Simulation summary

the reaction Ti(C2H5)F3* → TiF3* + C2H5* on Al-terminated Al3Ti(110) by optB88-vdW//rev-vdW-DF2 (remark: this method puts whole depositions too far uphill) → reaction energy (each species adsorbed separately) 0.58 eV
the reaction SiHCl2* → SiCl2* + H* on Ni-terminated δ-Ni2Si(100) (axes b < a < c) by optB88-vdW//rev-vdW-DF2 (remark: not checked against measurements) → reaction energy (each species adsorbed separately) 0.22 eV
a-SiCN:H with 21 at.% H (modeled as Si₄₆N₃₂C₂₆H₂₈), reaction Si-N + NH3 → Si-NH2 + H-N of one molecule with one Si-N bond, minimum from a search over such bonds by rev-vdW-DF2 on r2SCAN+rVV10 geometries (remark: the same calculation in r2SCAN+rVV10 missed its lab check on reaction energies; the glass is a bond-switching model; this glass's gap and easiest reactions may be those of defects) → reaction energy (from the free gas and the empty glass, negative if favourable) -1.02 eV
fragmentation Ta(NH₂)I₂(a) → TaI₂(a) + NH₂(a) on (101̄1)-oriented ε-TaN with nitrogen termination by RPBE//rev-vdW-DF2 (remark: this method puts whole depositions too far uphill) → reaction energy (each species adsorbed separately) -0.17 eV
the reaction Ru(dmbd)(CO)* → Ru(dmbd)* + CO* on Ru/Si-terminated CsCl-type RuSi(110), dmbd: 2,3-dimethylbutadiene by rev-vdW-DF2 (remark: this method puts whole depositions too far uphill) → reaction energy (each species adsorbed separately) 0.16 eV
amorphous Al2O3 with 7.2 OH per nm², reaction SiH3(nBu) → SiH2(nBu)* + H* (SiH3(nBu) = butylsilane), 1.11 nm² cell by ωB97M-V//r2SCAN+rVV10 (remark: not checked against measurements; one patch of a glass that a learned potential made; the product is barely a minimum; the slab has a lower form) → reaction energy (from the separated reactants to the adsorbed products) 0.00 eV
SiOCH model surface of methylated a-SiO₂ (2.8 Si-CH₃/nm², 1.4 OH/nm²), reaction OH* + ethanedithiol → C2H5S2* + H2O (ethanedithiol = 1,2-ethanedithiol), 1.45 nm² surface unit cell by r2SCAN+rVV10 (remark: not checked against measurements; one patch of a glass that a learned potential made; the slab may have a lower form) → reaction energy (from the separated reactants to the adsorbed products) -0.02 eV, reaction energy (from the separated reactants to the separated products) 0.28 eV, desorption energy of the gaseous product 0.30 eV
non-crystalline Zr₂Al₂O₇, reaction Al-O + NH3 → Al-NH2 + H-O of one molecule with one Al-O bond, scission of one typical 1.85 Å bond, first shell of attacked Al: 6 O, of departing O: 2 Al + 1 Zr, O-centered angles involving this bond 111° and 114° by r2SCAN+rVV10 (remark: this method missed its lab check on reaction energies; a learned potential made the glass; other bonds change too; the search is unsure in glasses with a metal; the attacked bond doesn't fully break) → reaction energy (from the free gas and the empty glass, negative if favourable) 1.42 eV
reaction RhCl* + H* → Rh* + HCl* on Si-terminated MnP-type RhSi(011) (axes b < a < c) by optB88-vdW//rev-vdW-DF2 (remark: this method puts whole depositions too far uphill) → reaction energy (each species adsorbed separately) 1.40 eV
the reaction SiH3N(CH3)2* → N(CH3)2* + SiH3* on Si-terminated IrSi(011) (axes b < a < c) by rev-vdW-DF2 (remark: not checked against measurements; a pose with a barely broken bond is lower) → reaction energy (each species adsorbed separately) -0.81 eV
CH₂C(O)CHC(C)O* → CH₂C(O)CC(C)O* + H* on Mo(321) by optB88-vdW//rev-vdW-DF2 (remark: not checked against measurements) → reaction energy (each species adsorbed separately) 0.12 eV
elementary step MoO(NH₂)Cl₂* + H* → MoO(NH₂)Cl* + HCl* on β-Mo₂N(001) with mixed Mo/N termination by RPBE//rev-vdW-DF2 (remark: this method puts whole depositions too far uphill) → reaction energy (each species adsorbed separately) 2.09 eV
β-Si₃N₄(0001) with surface group densities of 6.0 nm⁻² for NH₂ and 6.0 nm⁻² for NH, etch step (*N)2(*NH)SiBr + H2O(g) → (*N)2SiBr(OH)···*NH2 (H2O adding across the Si-N back bond (to *NH)), 1.50 nm² supercell by RPBE//r2SCAN+rVV10 (remark: not checked against measurements; other bonds change too; the product isn't quite the equation's) → reaction energy (from the separated reactants to the product) -0.72 eV
Nb(110) with a terrace Br coverage of 3.3 nm⁻², etch step *NbBr4 + *Br → NbBr5(g) (the Nb is an adatom, and takes Br from the terrace), surface unit cell of 1.23 nm² by rev-vdW-DF2//r2SCAN+rVV10 (remark: not checked against measurements; its electronic state is in doubt) → reaction energy (to the adsorbed product in its lowest form found) 0.70 eV, desorption energy of the gaseous product (from its lowest adsorbed form found) 6.25 eV
O₂* dissociation to 2 O* on Rh(111) pre-covered with 11.9 O atoms/nm², 1.01 nm² surface supercell by RPBE//rev-vdW-DF2 (remark: not checked against measurements) → reaction energy (each species adsorbed separately) -1.38 eV
bare ruthenium(0001), reaction [C6H5N]H* + SiH(NMe2)3 → [C6H5N]SiH(NMe2)2* + HNMe2 (SiH(NMe2)3 = tris(dimethylamino)silane) at a full inhibitor layer of aniline (bound by aniline → C6H6N* + ½ H2; 1.9 per nm²), 1.57 nm² surface unit cell by optB88-vdW//r2SCAN+rVV10 (remark: not checked against measurements; other bonds change too) → reaction energy (from the separated reactants to the adsorbed products) -1.94 eV, reaction energy (from the separated reactants to the separated products) -1.43 eV